gaseous dmae, name: 2-dimethylaminoethoxyl radical
functional: ωB97X-D3(BJ)
smallest carbon-hydrogen bond distance: 1.100 angstrom
r_max(C–H): 1.112 angstrom
smallest carbon-nitrogen bond distance: 1.427 angstrom
r_max(C–N): 1.451 angstrom
bonded C–C distance: 1.595 angstrom
C–O bond length: 1.345 angstrom

gaseous Hguan⁺, doublet, cation of: N,N'-diisopropyl-N'',N''-dimethylguanidine
functional: ωB97X-D3(BJ)
smallest carbon-hydrogen bond distance: 1.096 angstrom
r_max(C–H): 1.113 angstrom
bonded C–C distance: 1.530 angstrom
smallest carbon-nitrogen bond distance: 1.327 angstrom
r_max(C–N): 1.481 angstrom
N–H bond length: 1.009 angstrom

gaseous OEt⁻, singlet, anion of: ethoxyl radical
functional: ωB97X-D3(BJ)
smallest carbon-hydrogen bond distance: 1.097 angstrom
r_max(C–H): 1.134 angstrom
distance between the C atoms: 1.554 angstrom
C–O bond length: 1.337 angstrom

gaseous MeN=CH2⁺, doublet, cation of: N-methylmethanimine
functional: ωB97X-D3(BJ)
smallest carbon-hydrogen bond distance: 1.091 angstrom
r_max(C–H): 1.102 angstrom
smallest carbon-nitrogen bond distance: 1.232 angstrom
r_max(C–N): 1.417 angstrom

gaseous PhOMe, name: anisole
functional: ωB97X-D3(BJ)
smallest carbon-hydrogen bond distance: 1.091 angstrom
r_max(C–H): 1.104 angstrom
smallest carbon-oxygen bond distance: 1.366 angstrom
r_max(C–O): 1.415 angstrom
length of the shortest C-C bond: 1.390 angstrom
greatest internuclear distance between two C atoms bonded to each other: 1.403 angstrom

gaseous iPr-fmd⁻, singlet, anion of: the neutral radical of the N,N'-diisopropylformamidinato ligand
functional: ωB97X-D3(BJ)
smallest carbon-hydrogen bond distance: 1.100 angstrom
r_max(C–H): 1.118 angstrom
length of the shortest C-C bond: 1.532 angstrom
greatest internuclear distance between two C atoms bonded to each other: 1.537 angstrom
smallest carbon-nitrogen bond distance: 1.317 angstrom
r_max(C–N): 1.452 angstrom

gaseous CH2(SiMe3)2⁺, doublet, cation of: bis(trimethylsilyl)methane
functional: ωB97X-D3(BJ)
smallest carbon-hydrogen bond distance: 1.098 angstrom
r_max(C–H): 1.106 angstrom
smallest carbon-silicon bond distance: 1.848 angstrom
r_max(C–Si): 1.974 angstrom